DFT results

formula & symmetry & case & theory & remark & electron affinity [eV] & experiment \\
\hline
Nb$_2$Te$_3$ & C2/m & (010) facet, thickness t = 5.5 Å & r2SCAN meta-GGA & - & 4.58 & - \\
La2O3 & R-3c & (0001) surface, 10.3 Å film & optB86b-vdW & - & 1.60 & La2O3 (P-3m1): electron affinity = 1.9 eV \\
AgAlO$_2$ & - & thin film exposing the (100) face, ~11 Å thick, outermost Ag replaced by Na & GGA-PBEsol & - & 4.08 & - \\
BaAg$_2$Te$_2$ & Pnma & (010) facet, thickness t = 4.6 Å & GGA-PBEsol & - & 3.06 & - \\
Ag$_2$InBS$_4$ & I$\bar{4}$ & (100) facet, thickness t = 8.3 Å & r2SCAN+D4 & - & 4.39 & - \\
BaMgAsF & - & thin film exposing the (100) face, ≈11-Å-thick layer, indices in the ordered crystal's lattice basis & HSE06 hybrid DFT & - & 2.20 & - \\
CuInS$_2$ & - & thin film exposing the (010) face, around 8 Å in thickness, indices relative to the ordered structure's axes, outermost S exchanged for O & MGGAC & - & 4.12 & - \\
Ca$_5$Se$_4$Te & I4/m & (001) facet, thickness t = 11.9 Å & PBEsol+D3 & - & 2.38 & - \\
BiSe2 & C2/m & sheet, 3 layers & r2SCAN+D3(BJ) & - & 3.92 & - \\
MgHg$_4$Se$_5$ & I$\bar{4}$m2 & (100) facet, thickness t = 4.3 Å & r2SCAN meta-GGA & - & 4.15 & - \\
InGa$_3$N$_2$As$_2$ & R3m & (11$\bar{2}$0) facet, thickness t = 5.4 Å & HSE12s+SOC & - & 4.30 & - \\
CsVCl$_6$ & F$\bar{4}$3m & (110) facet, thickness t = 17.7 Å & DFT-LDA & - & 6.31 & - \\
K$_2$Na$_2$ThO$_4$ & C2/m & (001) facet, thickness t = 7.1 Å & rMS-RPBEl & - & 0.84 & - \\
SiGe & P4$_1$22 & (001) facet, 9.7 Å film with H-terminated surfaces & GGA-PBEsol & - & 3.71 & - \\
Ga$_2$TeSe & - & 2D sheet & r2SCAN meta-GGA & - & 3.80 & - \\
RhSbSe$_4$ & C2/m & 2D sheet, 3L & r2SCAN+D3(BJ) & - & 4.96 & - \\
GaAlPSb & Cm & (010) surface, 8.2 Å film & HSE06 hybrid DFT & - & 3.61 & - \\
Hg$_2$Zn$_2$SeTe$_3$ & P3m1 & (11$\bar{2}$0) facet, thickness t = 6.6 Å & GGA-PBEsol & - & 3.98 & - \\
AgCdAlTe3 & Cm & (010) surface, 8.9 Å film & r2SCAN+D4 & - & 3.61 & - \\
InGaCl$_6$ & - & 2D sheet & MGGAC & - & 3.56 & - \\
Cd2ZnSe3 & Cmc21 & (110) surface, 4.1 Å film & GGA-PBEsol & - & 3.64 & - \\
Na3Sr3Sb2Bi & - & (10-10) film, about 14 Å thick (on the ordered crystal's own axes), with Ca for the outermost Sr & HISS & - & 2.37 & - \\
barium nickelate(11-20) surface & P6_3mc & 11.2 Å film & HSE12 & - & 3.61 & - \\
half-Heusler ScNiBi & F$\bar{4}$3m & (110) facet, thickness t = 8.7 Å & DFT-LDA & - & 3.94 & - \\
ZrTiNi$_2$Ge$_2$ & R3m & (11$\bar{2}$0) facet, thickness t = 8.1 Å & GGA-PBEsol & - & 3.94 & - \\
Ca$_2$Hf$_3$O$_8$ & C2/m & (100) facet, thickness t = 10.5 Å & r2SCAN meta-GGA & doubtful: two programs disagree under PBEsol & 0.40 & - \\
Mo$_3$S$_2$Se$_3$Te & Cm & 2D sheet, 2L & r2SCAN+D3(BJ) & doubtful & 3.64 & - \\
Sr2ZnWO6 & I4/m & (100) surface, 8.3 Å film & r2SCAN meta-GGA & - & 3.08 & - \\
Cd$_4$HgO$_5$ & C2/m & (100) facet, thickness t = 9.6 Å & HSE06 hybrid DFT & doubtful & 4.91 & - \\
YSc2N3 & P21/m & (100) surface, 11.3 Å film & DFT-LDA & - & 3.03 & - \\
Ca4BiTe2I & I4/mmm & (100) surface, 9.5 Å film & r2SCAN meta-GGA & - & 2.55 & - \\
ZrO$_2$ & - & thin film exposing the (110) face, ~7 Å thick, outermost Zr replaced by W & r2SCAN meta-GGA & - & 4.45 & - \\